Calculated properties

[r2SCAN] FrIn2Cl3 (space group I4/mmm, no. 139): unit-cell edge length a = 4.778 angstrom, c-axis lattice parameter = 19.90 angstrom, mass per unit volume = 4.087 g/cm^3, mean nearest-neighbour distance = 3.039 angstrom, mean separation ⟨d⟩ between indium and its 6 closest neighbors = 3.307 angstrom
[PET-OMat-S (machine-learned potential)] Pd5Sn (space group C2/m, no. 12), +1.5% biaxial strain parallel to (010): V/N = 16 Å3/atom
[SOGGA11] V4AgCuC2 (space group P-6m2, no. 187): DOS within ~0.2 eV of EF = 0.793 states/eV per atom
[r2SCAN] GaAuBi2 (space group R3m, no. 160), P = 1.5 GPa: (V − V0)/V0 = -3.109 %
[LDA] WMoIrCu (space group Pmmm): DOS within ~0.2 eV of EF = 0.866 states/eV per atom, average Fermi velocity = 3.980 10⁵ m/s
[N12] AgTl2TaO4 (space group Cm, no. 8): E_f = -1.5 eV/atom
[PBEsol] ordered Cd0.5Mg0.5S (space group Pmn21, no. 31): static dielectric constant = 8
[vdW-DF] Rh3In (space group Pm-3m, no. 221) (remark: without LO-TO splitting): ω_max(Γ) = 200 1/cm
[PBEsol] Mg3PCl3 (space group Pm, no. 6): arithmetic mean of the Voigt and Reuss shear moduli = 7.41 GPa, polycrystalline Young's modulus (Hill) = 19.46 GPa, ν_VRH = 0.313, speed of sound (longitudinal, polycrystalline) = 3.852 km s⁻¹, polycrystalline transverse sound velocity = 2.009 km s⁻¹
[r2SCAN] Ta4Au (space group Fmmm, no. 69), -1% biaxial strain parallel to (010): maximum first-shell bond length around tantalum = 3.398 angstrom, strain along the (010) plane normal = 1.005 %
[rMS-RPBEl] TiNiSi (space group P4/nmm, no. 129), at the lattice parameters of ZrNiSi: calculated energy gap = 0.0 eV
[r2SCAN+rVV10] Mg2ScTaO6 (space group R3, no. 146), -0.75% biaxial strain parallel to (0001): V/N = 11 Å3/atom
[HISS] Al2In2AsBi3 (space group Pmm2, no. 25): energy relative to the composition-weighted average of Al4AsBi3 and In4AsBi3 in their Pmm2 forms = 9.669 meV per atom
[PBEsol] RbSnP (space group P3m1): E_f = -0.3 eV/atom
[PBEsol] Bi2OTe2 (space group Cmc21, no. 36): V/N = 28 Å3/atom
[SevenNet-l3i5 (machine-learned potential)] LaHg3Al (space group I4mm, no. 107), -1% biaxial strain parallel to (001): V/N = 25 Å3/atom